Calculated properties

InGaZnO4 in a low-density amorphous state at 5.53 g/cm³, O atom (neighbours Ga at 1.86 Å (which has 4 O), Zn at 1.94 Å (4 O), In at 2.32 Å (6 O), In at 2.40 Å (6 O)), defect-free, quenched sample 4
functional: HSE06 ΔSCF on r²SCAN geometries
remark: not checked against measurements; a learned potential made the glass
core-electron binding energy shift ΔCEBE of O 1s from the O mean in the defect-free film: -0.03 eV